DFT results

(100)-oriented Hf₄VGa₃ surface (I4/mcm), 10.4-Å-thick slab / DFT (PBEsol) / work function 3.9 eV